Calculated properties

binary-encounter-Bethe (BEB) theory on G0W0 levels//ωB97X-D3(BJ) run on gaseous VF4, name: vanadium tetrafluoride (remark: not checked against measurements; a structure keeps a stray imaginary mode) finished: peak total electron-impact ionization cross section = 7.86 Å², electron energy at the peak of the ionization cross section = 120 eV
DFT-r2SCAN run on tantalum diboride [#191], migration of the Ti interstitial (remark: not checked against measurements; the ideal crystal is unstable in this method) finished: migration barrier (within the (001) plane) = 1.83 eV, migration barrier (in all three dimensions) = 1.85 eV, solution energy at the highest saddle (against bulk Ti) = 11.09 eV, energy of the true interstitial above the lowest form, where it takes a host atom's site = 0.46 eV, migration barrier as a true interstitial, never resting on a host atom's site = 1.37 eV
HSE06 on r2SCAN geometries run on amorphous ternary oxide containing indium and zinc in a mole ratio of 5 to 1, O atom (bonded to 3 In and 1 Zn; 3.66 Å from the defect) at interstitial H (charge +1; as a hydroxyl; nearest metals In at 2.6 Å, In at 2.7 Å, In at 2.8 Å, In at 2.9 Å and In at 3.0 Å) (remark: such values missed their lab check; a learned potential made the glass) finished: quadrupole coupling C_Q of ¹⁷O = -2.21 MHz
LC-ωPBE-D3(BJ)/SMD//B3LYP-D4 run on the aqueous cleavage of the Sn-O bond of Sn(OH)F2-OSn(OH)3 (a cluster model of SnO2) by HF, 3 further explicit waters, etchant at 1 mol/L, a path on which the metal first binds the new group (remark: this method missed its lab check; the metal has fewer neighbors than in many solids, so may react far more easily than its film; the metal may hold too few waters; ωB97M-V's barriers on metals are below measured ones; forms with a further bridge, which can be much lower, were left out) finished: Gibbs energy barrier at 25 °C (largest rise from the reactants or any minimum reached first) = 65.4 kJ/mol, log10 of the Eyring rate per bond in s⁻¹ (25 °C, 1 mol/L of etchant) = 1.3
DFT-r2SCAN run on dinickel silicide [#62], Ca dopant on a Ni site, lowest-energy inequivalent site, rich limits bounded by the elemental phases or spontaneous vacancy formation, competing compounds not considered (remark: not checked against measurements) finished: solution energy (Ni-rich, Ca from bulk Ca) = 2.79 eV, solution energy (Si-rich, Ca from bulk Ca) = 2.00 eV
r2SCAN+rVV10//rev-vdW-DF2 run on reaction MoH2Cp2(g) + 7 NH3(g) → MoN(s) + 2 C2H2(g) + 6 HCN(g) + 23/2 H2(g) (remark: this method missed its lab check, putting depositions too far uphill) finished: electronic reaction energy = 17.98 eV, reaction free energy with each gas at 1 bar (200 °C) = 7.85 eV, reaction free energy with each gas at 1 bar (300 °C) = 6.28 eV, reaction free energy with each gas at 1 bar (400 °C) = 4.68 eV
DFT-r2SCAN run on gold [#225], Li diffusion by exchange with a vacancy, substitutional on the Au site, paired with V_Au finished: Bader charge of Li (at the transition state) = 0.89 e, magnetic moment of Li (at the transition state) = 0 μB, relaxation volume (at the transition state) = -6.7 Å³, shortest Li-Au distance (at the transition state) = 2.79 Å
rev-vdW-DF2 run on elementary step SiH3F* → SiH3* + F* at the Si/Ti-terminated (0001) surface of Ti5Si3 (remark: the program warned about an electronic state; it probably has a faster way to split) finished: F-Si distance in the transition state (breaking bond) = 2.13 Å, magnitude of the transition state's imaginary frequency (rigid slab) = 166 cm-1, net Bader charge on the adsorbate in the transition state = -1.16 e, zero-point correction to the forward barrier = -0.04 eV
harmonic transition-state theory on rev-vdW-DF2 run on reaction Ru(PhEt)(chd)* → Ru(PhEt)* + chd* on Ru(10-15) precovered with 5.9 CO per nm², 1.69 nm² cell, PhEt: ethylbenzene, chd: 1,3-cyclohexadiene (remark: this method missed its lab check on clean surfaces' barriers; a bond is so stretched that an adsorbate may be little more than its pieces; an adsorbate's ring lies on the surface, and has nearly left its metal; the barrier may be far too high, as the path may not begin at the reactant's lowest pose; the barrier may be far too high, as the top wasn't joined to the reactant; no saddle, as the path falls straight to the products; may be too fast, as any rise to the separated fragments isn't counted) finished: log10 of the forward rate constant in s⁻¹ (200 °C) = 6.6, log10 of the forward rate constant in s⁻¹ (300 °C) = 7.7, log10 of the forward rate constant in s⁻¹ (400 °C) = 8.6
PBEsol ΔSCF on HSE06 geometries run on Al0.25Ga0.75N grown pseudomorphically on GaN(0001), N atom (bonded to 1 Al at 1.90 Å and 3 Ga at 1.95 to 2.00 Å; 3.1 Å from the defect's centre; 6.1 Å into the Al0.25Ga0.75N from the interface at the Ga face (0001) of GaN) at an N vacancy (charge 0; spin moment 1 μB; 6.1 Å into the Al0.25Ga0.75N from the interface at the Ga face (0001) of GaN) in a stack (remark: atoms' shifts narrowly missed their lab check; one small model of the interface; the alloy is an ordered stand-in) finished: initial-state part of the N 1s shift (relative to the same atom without the defect) = 0.15 eV, final-state (screening) part of the N 1s shift (relative to the same atom without the defect) = -0.16 eV
HSE06 on r2SCAN geometries run on gallium(III) antimonide [#216], Be substituting for Ga at the Ga core of a 30° Shockley partial, Burgers vector 1/6⟨112⟩, line along ⟨110⟩, glide plane (111), core structure: glide set, with its core atoms paired along the line, one defect per 17.3 Å of line (remark: the same calculation in r2SCAN missed its lab check in Si; only the best place tried, as it's hardly bound or is repelled; includes the potential of a charged line, which depends on the cell; an electronic state is unsure) finished: binding energy to the dislocation (positive if they attract, charge -1) = -0.08 eV
DFT-r2SCAN run on beta-gallium sesquioxide [#12], complex formed by a C dopant on an O site and a Hf dopant on a Ga site, ground-state structure at each charge state q (remark: not checked against measurements) finished: lowest principal value of the elastic dipole (positive if it expands the crystal) (charge -1, Fermi level at the valence band top) = 17.0 eV, middle principal value of the elastic dipole (positive if it expands the crystal) (charge -1, Fermi level at the valence band top) = 19.6 eV, highest principal value of the elastic dipole (positive if it expands the crystal) (charge -1, Fermi level at the valence band top) = 22.0 eV
DFT-r2SCAN run on Ge dangling bond (backed by two Si and one Ge) with N in place of the Ge near the interface of SiO2 on relaxed Si0.25Ge0.75(001), depth in Si0.25Ge0.75 = 0.9 Å, relative to interface 1 (remark: one site in one model; shallow levels aren't counted) finished: stable charge across the gap of Si0.25Ge0.75 = 0.00 e
rev-vdW-DF2//r2SCAN+rVV10 run on SF6 on the bare In0.5Ga0.5As(110) surface, coverage 0.69 per nm², reacted: split into SF3 (unbound), F (on In), F (on As) and F (on Ga), 3 S-F bonds opened (remark: the same calculation in r2SCAN+rVV10 missed its lab check; the alloy is an ordered stand-in; other products may be lower) finished: reactive adsorption energy from the gas (negative if exothermic) = -2.60 eV
rev-vdW-DF2 run on CF4* → CF3* + F* on Rh(100) (remark: this method missed its lab check; the program warned about an electronic state) finished: activation barrier from the adsorbed reactant = 1.77 eV, energy of the transition state relative to the gas-phase reactant = 1.62 eV
DFT-HSE06 run on C vacancy with added H near the interface of nitrided SiO2 on the polar faces of 4H-SiC, 3.8 Å inside 4H-SiC at interface 1 with nitrided SiO2 (Si face, (0001)) (remark: one site in one model) finished: net spin moment (charge state +1) = 0.00 μB, length of the H atom's shortest bond, to Si (charge state +1) = 1.452 Å, intrinsic atomic orbital (IAO) charge of the H atom (charge state +1) = -0.17 e
r2SCAN+rVV10 run on GaAlSb2 [P-4m2], interstitial O, an ordered alloy finished: distance from the O atom to its nearest neighbour, Al (charge 0) = 1.69 Å, distance from the O atom to its nearest neighbour, Al (charge -2) = 1.82 Å
LC-ωPBE-D3(BJ)/SMD//B3LYP-D4 run on the aqueous oxidation of the Ge-H bond of GeH(SiH3)2-H (a cluster model of SiGe) by H2O2 with F⁻, 3 further explicit waters, etchant at 1 mol/L, its parts already together, one-step oxidation (remark: this method missed its lab check; B3LYP-D4 and ωB97M-V disagree, so the saddle may be misplaced; ωB97M-V's barriers for Ge and SiGe are far above those from measured etch rates) finished: Gibbs energy barrier at 25 °C (largest rise from the reactants or any minimum reached first) = 187.4 kJ/mol, log10 of the Eyring rate per bond in s⁻¹ (25 °C, 1 mol/L of preassociated etchant) = -20.0
r2SCAN on HSE06 geometries run on wurtzite GaN [P63mc], As on N's site next to Ca on Ga's site, charge +2, spin 1/2, about C1 symmetry, nucleus: Ga with 3 N at 1.88 to 1.89 Å, 2.79 Å from the atom with the most spin (remark: the isotropic part lacks core polarization; in a test radical the isotropic part was over 25% off the all-electron value) finished: isotropic ⁶⁹Ga hyperfine coupling a = -4.88 MHz, axial ⁶⁹Ga hyperfine coupling b (A∥ = a + 2b) = 5.85 MHz
ωB97M-V/SMD//B3LYP-D4 run on the aqueous cleavage of the Si-N bond of Si(NHSiH3)2F-NHSiH3 (a cluster model of silicon nitride) by H3PO4 with H3O⁺, 3 further explicit waters, etchant at 1 mol/L, its parts already together, associative path (remark: this method missed its lab check; ωB97M-V's Si-N barriers are far below those from measured etch rates) finished: Gibbs energy barrier at 25 °C (largest rise from the reactants or any minimum reached first) = 28.9 kJ/mol, log10 of the Eyring rate per bond in s⁻¹ (25 °C, 1 mol/L of preassociated etchant) = 7.7
DFT-r2SCAN run on tantalum(III) nitride [#189], In diffusion by exchange with a vacancy, substitutional on the Ta site, paired with V_Ta finished: Bader charge of In (in the lowest state) = 0.97 e, magnetic moment of In (in the lowest state) = 0 μB, relaxation volume (in the lowest state) = 0.2 Å³, shortest In-N distance (in the lowest state) = 2.17 Å
optB88-vdW on rev-vdW-DF2 geometries run on bare rutile SnO2(110), ordered monolayer of the carboxylic acid C9H18O2 (R-COOH → RCOO* + H*, R = octyl, H* on a surface anion) (remark: this kind of calculation missed its lab check; sensitive to the slab's thickness; at one density or more, not every molecule is bonded to the surface; at one density or more, protons moved, so the layer isn't quite the equation's product) finished: packing density with the lowest energy per molecule (out of 2.33, 3.11 and 4.66) = 2.33 molecules/nm²
TASK on r2SCAN geometries run on GaAlAs2 (P-4m2) with Cd on 12.5% of the Ga sites (1.4×10²¹ cm⁻³), ordered alloy, periodic array of neutral dopants, at the undoped r2SCAN lattice, no spin-orbit coupling (remark: not checked against measurements) finished: shift on doping of the lowest level into which the conduction band edge splits = 0.072 eV, spectral weight of the lowest level into which the conduction band edge splits = 49 %, shift on doping of the second-lowest level into which the conduction band edge splits = 0.368 eV, spectral weight of the second-lowest level into which the conduction band edge splits = 41 %
r2SCAN with semicore states run on amorphous ternary oxide containing indium and gallium in a mole ratio of 1 to 5, O atom (bonded to 3 Ga at 1.83 to 2.04 Å) (the higher in coupling of 2 such), quenched, defect-free, sample ID 3 (remark: such values missed their lab check; a learned potential made the glass) finished: quadrupole coupling C_Q of ¹⁷O = 6.03 MHz
LAK on r2SCAN geometries run on amorphous In-Ga oxide (In:Ga = 1:1), O atom (bonded to 1 In and 2 Ga at 1.87 to 2.14 Å), defect-free, quenched sample 7 (remark: such values missed their lab check; a learned potential made the glass) finished: quadrupole coupling C_Q of ¹⁷O = 3.44 MHz
DFT-HSE06 run on wurtzite aluminium nitride, complex formed by a Mg dopant on an Al site and a Si dopant on an Al site, charge +1, spin 1/2, about C1 symmetry, nucleus: Mg with 4 N at 1.98 to 2.24 Å, part of the defect, 2.24 Å from the atom with the most spin (remark: the isotropic part lacks core polarization) finished: isotropic ²⁵Mg hyperfine coupling a = 8.88 MHz, axial ²⁵Mg hyperfine coupling b (A∥ = a + 2b) = -1.82 MHz
rev-vdW-DF2 run on substitutional Ni on the Mo site next to S vacancy in freestanding 2H-MoS2 monolayer (remark: not checked against measurements) finished: binding energy (positive if they attract) (between neutral defects) = 1.92 eV
LAK on r2SCAN geometries run on amorphous In-Ga-Zn-O (In:Ga:Zn = 3:2:1), O atom (bonded to 2 Ga and 1 Zn; to 1 In, 2 Ga and 1 Zn without the defect; 2.62 Å from the defect) at an O vacancy holding two H (charge 0; as two H on metals; the missing O was bonded to 2 In, 1 Ga and 1 Zn; nearest metals Zn at 1.7 Å, Ga at 2.0 Å, In at 2.8 Å, In at 2.8 Å and In at 3.2 Å) (remark: such values missed their lab check; a learned potential made the glass; includes a lasting rearrangement of the glass) finished: quadrupole coupling C_Q of ¹⁷O = 4.45 MHz
DFT-HSE06 run on Si_Hf point defect close to the interface of amorphous HfO2 on amorphous SiO2, d = 0.3 Å from interface 2 into a-HfO2, local coordination 7 × O (remark: one site in one model) finished: net spin moment (charge state +2) = 0.00 μB, length of the Si atom's shortest bond, to O (charge state +2) = 1.578 Å, intrinsic atomic orbital (IAO) charge of the Si atom (charge state +2) = 1.80 e
r2SCAN with half a core hole run on amorphous ternary oxide containing indium and zinc in a mole ratio of 1 to 5, O atom (neighbours Zn at 1.89 Å (which has 3 O), Zn at 1.98 Å (4 O), Zn at 2.13 Å (4 O), Zn at 2.15 Å (4 O); 1.61 Å from the defect) at an O vacancy (charge +2; the missing O was bonded to 4 Zn; nearest metals Zn at 1.9 Å, Zn at 1.9 Å, Zn at 2.1 Å, Zn at 2.3 Å and Zn at 3.4 Å), broadened by 1 eV, energy scale aligned to the experimental peak of ZnO (remark: not checked against measurements; a learned potential made the glass; includes a lasting rearrangement of the glass) finished: peak cross-section of the O K-edge absorption (1st of 3 peaks) = 1.18 Mb, peak cross-section of the O K-edge absorption (2nd of 3 peaks) = 0.58 Mb, peak cross-section of the O K-edge absorption (3rd of 3 peaks) = 0.47 Mb
PBE0-D3(BJ)//ωB97X-D3(BJ) run on gaseous Zr(OMe)3(OSiMe3), name: trimethoxo(trimethylsiloxo)zirconium (remark: not checked against measurements; the ion is at best metastable) finished: adiabatic electron affinity = -0.35 eV, anion vertical detachment energy = 1.00 eV
DD-PBE0 on HSE06 geometries run on HfZrO4 [Pc], Al on Zr's site next to N on O's site, polar orthorhombic phase, Hf and Zr in alternate (001) planes, charge -1, spin 1/2, on the O site with 1 Hf and 2 Zr at a mean 2.11 Å, about C1 symmetry, nucleus: O with 1 Al at 2.01 Å, 1 Zr at 2.01 Å and 1 Hf at 2.12 Å, 2.64 Å from the atom with the most spin finished: isotropic ¹⁷O hyperfine coupling a = -7.34 MHz, axial ¹⁷O hyperfine coupling b (A∥ = a + 2b) = -4.13 MHz, quadrupole coupling eQVzz/h of ¹⁷O = -1.58 MHz, net spin on the atom (in its Voronoi cell) = 0.023 electrons